formula  space group  theory  bulk modulus B [GPa]
ordered In0.8Al0.2P0.6As0.4  No. 44  PET-OMAD-S (machine-learned potential)  63